Calculated properties

| crystal | symmetry | system | method | remark | result |
|---|---|---|---|---|---|
| rearranged form of fluorinated β-Ga2O3(010), with terminal F and bridging F, after replacing 2.9 O per nm² by 2 F each | - | reaction O(surface) + 2 HF(g) → 2 F(surface) + H2O(g), A = 1.37 nm² per surface cell | rev-vdW-DF2//r2SCAN+rVV10 | not checked against measurements; a rebuilt layer, which a real surface needn't reach | average reaction energy from zero to this coverage -0.87 eV; incremental reaction energy, averaged from 2.2 per nm² up to this coverage -1.11 eV |
| diamond cubic Si | Fd-3m | vacancy of Si next to interstitial H, charge 0, Cs symmetry, local vibrational mode: the 3rd highest of 3, a bend or wag of H across its bond to Si | RPBE at r2SCAN's lattice | - | harmonic wavenumber for a supercell of 64 lattice sites with single-k-point sampling 559 cm⁻¹ |